Calculated properties

[DFT-r2SCAN] ThMn2P2 (space group No. 139), no spin: formation energy from the elements = -0.82 eV atom⁻¹
[DFT-r2SCAN] zinc-blende gallium nitride: D_calc = 6.11 g/cm^3, decomposition energy (negative if stable) = 7 meV/atom, cohesion energy = 4.46 eV atom⁻¹; vs experiment: density = 6.095 g/cm³ (zincblende); GaN (wurtzite, P63mc): cohesive energy = 4.48 eV per atom
[r2SCAN+rVV10] ilmenite-type TlSbO3: computed band gap = 2.75 eV
[DFT-r2SCAN] FeO (iron(II) oxide) (space group No. 131): net spin moment = 0.00 μB per atom
[DFT-r2SCAN] LaY2MnO (space group No. 123): D_calc = 5.58 g/cm^3, decomposition energy (negative if stable) = 110 meV/atom, cohesion energy = 4.85 eV atom⁻¹, electronic DOS g(EF) = 0.81 per eV per atom
[DFT-HSE06] Rb5NaSe3 (space group No. 38): computed direct band gap = 2.63 eV
[DFT-r2SCAN] BaCaTiO4 (space group No. 63): formation energy from the elements = -3.30 eV atom⁻¹
[DFT-r2SCAN] CaAgFeF6 (space group No. 148): average volume per atom = 15.5 Å³ per atom
[r2SCAN+U] Y3Fe2Mo2O13 (space group No. 1): average volume per atom = 12.8 Å³ per atom
[DFT-PBE] RbCr2Cl5 (space group No. 123): average volume per atom = 34.0 Å³ per atom
[r2SCAN+U] WMoF6 (space group No. 148): average volume per atom = 14.2 Å³ per atom
[r2SCAN+rVV10] LiFeBr4 (space group No. 14): highest magnetic moment on any atom = 3.76 Bohr magnetons, magnetization = 0.00 T, lowest energy among non-FM spin configurations, referenced to FM = -10 meV per magnetic atom
[DFT-r2SCAN] BaZnPb (space group P63/mmc): formation energy from the elements = -0.56 eV atom⁻¹
[r2SCAN+rVV10] Li10Tl2S7 (space group Pmm2): formation energy from the elements = -1.23 eV atom⁻¹
[DFT-PBE] K2Ag2SnSe4 (space group No. 13): formation energy from the elements = -0.64 eV atom⁻¹
[DFT-r2SCAN] Sr2Pd2Al (space group No. 139): formation energy from the elements = -0.42 eV atom⁻¹
[DFT-PBE] KMnI3 (space group No. 62): highest magnetic moment on any atom = 4.39 Bohr magnetons, magnetization = 0.00 T, lowest energy among non-FM spin configurations, referenced to FM = -13 meV per magnetic atom
[DFT-r2SCAN] K2MnO2 (space group Immm): D_calc = 3.38 g/cm^3, cohesion energy = 3.70 eV atom⁻¹
[DFT-r2SCAN] Zr6CuIn2 (space group P-62m): net spin moment = 0.00 μB per atom
[RPBE] LiTi3O5 (space group No. 8), compare: mixture: V_RPBE = 10.10 Å³ per atom, RPBE formation energy = -2.575 eV atom⁻¹, maximum local magnetic moment (RPBE) = 0.30 Bohr magnetons
[r2SCAN+rVV10] TeSO5 (space group No. 4): formation energy from the elements = -1.24 eV atom⁻¹
[DFT-r2SCAN] Cs3PaO4 (space group No. 47): net spin moment = 0.00 μB per atom
[r2SCAN+U] SrFe2O4 (space group Ama2): formation energy from the elements = -2.13 eV atom⁻¹
[r2SCAN+rVV10] La2CuSbS5 (space group No. 46): net spin moment = 0.00 μB per atom
[DFT-HSE06] Ba2I3Br (space group No. 12): computed band gap = 5.01 eV
[r2SCAN+rVV10] Rb2NaHoF6 (space group No. 225): formation energy from the elements = -3.65 eV atom⁻¹
[DFT-r2SCAN] cubic strontium zirconate: computed direct band gap = 4.21 eV
[DFT-r2SCAN] CsRb2BiF6 (space group No. 146): electronic dielectric permittivity εel (r2SCAN meta-GGA) = 2.20
[DFT-r2SCAN] SrAcMnFeO6 (space group No. 216): average volume per atom = 11.8 Å³ per atom
[DFT-HSE06] RbRa2Nb3O10 (space group No. 1): formation energy from the elements = -2.77 eV atom⁻¹
[r2SCAN+rVV10] Tl2Hg2CdSe4 (space group No. 12): bulk modulus B = 35 GPa
[DFT-r2SCAN] PtAu7In2 (space group No. 38): formation energy from the elements = -0.14 eV atom⁻¹